{"formula": "clean, 2×1-reconstructed (001) face of silicon", "case": "gain peak (mostly the Ge-H stretch of GeH bonded to Ge and two Si) in the infrared difference spectrum (after less before, reacting groups only, field normal to the surface, 20 cm-1 line width) of the step PH3(g) → PH2* + H* (at the two atoms of one dimer (bare Ge and bare Ge)), slab model with a cell area of 2.4 nm²", "xc": "r2SCAN+rVV10", "remark": "the product may have lower forms", "vibrational frequency in the harmonic approximation [cm⁻¹]": 2082}
{"formula": "amorphous Al2O3 with 7.2 OH per nm²", "case": "band of the Al-O stretch of OH bonded to Al (mixed with the bend of OH bonded to Al; motion of the slab's own bonds; the 2nd highest in wavenumber of 3 such; one mode per cell), 1.1 nm² cell", "xc": "DFT-PBEsol", "remark": "such values missed their lab check in r2SCAN+rVV10; one small patch, and a learned potential made the glass", "vibrational frequency in the harmonic approximation [cm⁻¹]": 771}
{"formula": "a-SiO₂ surface at a coverage of 4.1 OH/nm²", "case": "band of the antisymmetric C-H stretch of CH3 bonded to C (5 modes per cell) at the reacting site before the step O-H* + O-Hf(NEtMe)3* → (O)2Hf(NEtMe)2* + HNEtMe (earlier: Hf(NEtMe)4 binds at O-H and loses NEtMe as HNEtMe), slab model with a cell area of 1.5 nm²", "xc": "rev-vdW-DF2", "remark": "such values missed their lab check in r2SCAN+rVV10; one small patch, and a learned potential made the glass", "harmonic band position averaged over modes with intensities as weights [cm⁻¹]": 3014}
{"formula": "monoclinic hafnium(IV) oxide", "sg": "P2₁/c", "case": "O self-interstitial complexed with an O self-interstitial, charge -2, C1 symmetry, local vibrational mode: the only one, mainly a stretch of O-O", "xc": "HSE06 at r2SCAN's lattice", "remark": "its lab check passed, but had no case like this", "vibrational frequency in the harmonic approximation [cm⁻¹]": 1049}
{"formula": "NH₂/NH-terminated amorphous Si₃N₄ (4.3 NH₂/nm², 4.3 NH/nm²)", "case": "band of the symmetric N-H stretch of NH2 bonded to Si (3 modes per cell), slab model with a cell area of 1.2 nm²", "xc": "DFT-PBEsol", "remark": "such values missed their lab check in r2SCAN+rVV10; one small patch, and a learned potential made the glass", "harmonic band position averaged over modes with intensities as weights [cm⁻¹]": 3403}